Calculations on Mo4 V1 (R-3m) with vdW-DF-cx yield a density of states within about 0.2 eV of the Fermi energy of 0.531 states/eV per atom.
Calculations on mercury substituting for cadmium (HgCd) in Cd1 Cu2 O4 (I41/a) (substituted fraction x = 1/4) with HSE06 yield a calculated max. energy gap near EF of 1.761 eV and a calculated electronic gap between occupied and empty levels of 1.761 eV.
With r2SCAN, we obtain for the (10-10) surface of Zr3Rh2AuAl3 (P-62m) (6.3 Å film) a WF of 3.93 eV.
With r2SCAN, we obtain for the neutral titanium vacancy (VTi) in Cu3 S4 Ti1 (P-43m) (vs. pure elements, 32 atoms/cell) (remark: doubtful: it includes the strain energy of another functional's geometry) a ΔEf of 5.61 eV.
Calculations on a (11-20)-oriented surface of Be1 Cd1 S1 Se1 (P3m1) (t_film = 13.3 Å) with PBEsol+D3(BJ) (remark: doubtful: it includes the strain energy of another functional's geometry) yield a surface energy γ of 0.42 J/m^2.
Calculations on an isolated sheet of Mo1 S1 Se3 W1 (P21/m) (1 ML) with r2SCAN+D3(BJ) yield an orientationally averaged effective hole mass (harmonic average) of 0.510 mₑ.
Calculations on neutral sulfur on the tellurium site (STe) (site 1 of 6) in Mg2 S1 Te6 Zn5 (R3m) (calculated in a cell of 42 atoms) with HSE06 (remark: doubtful: the cells may differ in a second way, such as a distortion that only some of them made, so their differences needn't come from the stated change) yield a calculated max. energy gap near EF of 1.789 eV and a calculated electronic gap between occupied and empty levels of 1.789 eV.
Calculations on manganese substituting for germanium (MnGe) in scheelite-type ZrGeO4 (doped with 12.5% manganese) with PBEsol yield a calculated max. energy gap near EF of 0.972 eV and a calculated electronic gap between occupied and empty levels of 0.972 eV.
With r2SCAN-L, we obtain for Bi1 Sb1 Te3 (C2/m) (remark: doubtful: it relaxed to a cell whose proportions differ from the given one's by over 8%) a density of states within about 0.4 eV of the Fermi energy of 0.202 states/eV per atom.
Calculations on the (001) surface of PtCu (I41/amd) (20.9 Å film) with TM (remark: doubtful: it includes the strain energy of another functional's geometry) yield a surface energy γ of 2.34 J/m^2.
With LDA, we obtain for a (100)-oriented surface of Cd2 Mg1 O3 (Cmc21) (t_film = 15.8 Å) an electron affinity of 5.28 eV.
Calculations on a (101)-oriented surface of Ni2 Si2 Sr1 (I4/mmm) (t_film = 7.5 Å) with HSE06 yield a calculated bandgap of 0.00 eV.
Calculations on a (010)-oriented surface of Al1 Nb1 O4 (P21212) (t_film = 4.9 Å) with PBEsol yield an electron affinity of 3.99 eV.
Calculations on F7 In1 Lu2 (Cmmm) with HSE06 yield a median optical transition energy of 11.39 eV.
Calculations on As4S3Te3 (Cm) with rev-vdW-DF2 yield a calculated Eg^dir of 0.546 eV.
With PBEsol, we obtain for a neutral Ba vacancy in Ba2YbTaO6 (I4/mmm) (30-atom cell) a maximum site-projected spin moment of 0.949 Bohr magnetons.